{"formula": "(101) surface of α-cristobalite SiO2 with 4.9 Q³ silanols/nm²", "case": "band of the bend of CH bonded to two C and Ru (mixed with the C-C stretch of CH bonded to two C and Ru; the 3rd highest in wavenumber of 5 such; 2 modes per cell) at the reacting site after the step O-H* + RuCp2 → O-Ru(C5H5)* + CpH, 1.6 nm² supercell", "xc": "PBEsol", "remark": "such values missed their lab check in r2SCAN+rVV10; the product may have lower forms", "intensity-weighted average harmonic wavenumber [cm-1]": 1024}
{"formula": "Si(100)-(2×1) with the dangling bond of each dimer atom saturated by H", "case": "band of the C-H stretch of CH bonded to two C and Hf (5 modes per cell) at the reacting site after the step Si-H* + HfCp(NMe2)3 → Si-Hf(C5H5)(NMe2)2* + HNMe2, 1.2 nm² supercell", "xc": "PBEsol", "remark": "the product may have lower forms", "intensity-weighted average harmonic wavenumber [cm-1]": 3138}